Q: What does MACE-MPA-0 (machine-learned potential) give for W2RhC [P6_3/mmc]?
A: The G_Hill is 101.2 GPa, the isotropic Young's modulus in the Voigt–Reuss–Hill (VRH) scheme is 266.8 GPa, the C11 is 325.3 GPa, the C12 is 146.4 GPa, the C13 is 218.6 GPa and the C33 is 462.4 GPa.

Task: estimate the HSE06 hybrid DFT result for Sr2PtH4 [I4/mmm].
Answer: formation energy per atom -0.67 eV per atom

Task: estimate the SevenNet-l3i5 (machine-learned potential) result for K6B2Sb2AsP [P1].
Answer: G_Hill 4.38 GPa, isotropic Young's modulus in the Voigt–Reuss–Hill (VRH) scheme 11.84 GPa, highest Γ-point phonon frequency of the simulation cell 979.9 1/cm, alloy formation enthalpy from the P1 parent compounds K6B2AsP3 and K6B2Sb3As -6.102 meV atom⁻¹, polycrystalline Poisson's ratio ν (Hill average) 0.353 and vL (polycrystal) 2.783 km s⁻¹

Task: estimate the PET-OMat-S (machine-learned potential) result for V2Ni [Fmmm] (biaxially strained by +1% in the (010) plane) (remark: without LO-TO splitting).
Answer: highest-frequency Γ mode without LO–TO splitting 271 1/cm